DFT results

Compound & Symmetry & Case & Method & Remark & Result & observed \\
\hline
intermetallic RhCu & P-6m2, #187 & ε$_{biax}$ = -2% in the (0001) plane & PBEsol & - & volume 12.4 Å³/atom & - \\
Mn$_{2}$OTe & R-3m, #166 & - & PBEsol & - & mean Fermi velocity 2.329 10⁵ m/s; largest spin moment on one atom 3.772 μB & - \\
In2ScAlN4 & R3m & +1% biaxial strain in the (0001) plane & PBEsol & - & strain normal to the (0001) plane -0.485 % & - \\
ordered Cd$_{0.5}$Hg$_{0.5}$Te & R3m, #160 & - & r²SCAN & - & lowest optical phonon at the zone centre (negative if imaginary) 23.09 cm⁻¹ & - \\
HfZrC2 & P4/mmm & - & RPBE & doubtful: it includes the strain energy of another functional's geometry & energy relative to the R-3m order -0.034 meV/atom & - \\
intermetallic MnFeCo$_{3}$Ni$_{3}$ & P4mm, #99 & ε$_{biax}$ = +1.5% in the (001) plane & PBEsol & - & volume 10.7 Å³/atom & - \\
ordered GaSe$_{0.5}$S$_{0.5}$ & P-6m2, #187 & - & MACE-MPA-0+D3(BJ) (machine-learned potential) & - & volume 23.5 Å³/atom & - \\
intermetallic GdYPt$_{2}$Sn$_{2}$ & R3m, #160 & - & PET-OMat-S (machine-learned potential) & - & bulk modulus 87 GPa & - \\
ScAlGa2N4 & Pm & - & HSE06+D3(BJ)-ATM & - & calculated smallest direct gap 3.796 eV & - \\
Zr$_{2}$CTl MAX phase & - & - & PBEsol & - & volume 18.1 Å³/atom & - \\
PbGeSi$_{14}$ & P-42m, #111 & - & GFN1-xTB (tight binding) & - & lowest optical phonon at the zone centre (negative if imaginary) 54.28 cm⁻¹ & - \\
Na2TiO3 & C2/c & - & PET-OMAD-S (machine-learned potential) & - & volume 11.0 Å³/atom & - \\
KScV2F10 & Pmma & - & r²SCAN & - & net moment 0.00 μB/atom & - \\
CrMnO4 & Cmmm & +1.6% uniaxial strain along [001] & PBE & - & longest distance from O to its first shell of neighbours 1.911 Å; mean transverse strain -0.487 % & - \\
moissanite-6H (SiC) & - & - & PBEsol & - & calculated smallest direct gap 3.037 eV & SiC (cubic, F-43m): smallest direct gap 6.0 eV (300 K) \\
CdBrI & - & free-standing 2D crystal, -0.8% in-plane biaxial strain & PET-OMat-S (machine-learned potential) & - & energy relative to the unstrained cell 0.688 meV/atom; mean in-plane stress, positive in tension -0.273 N/m & - \\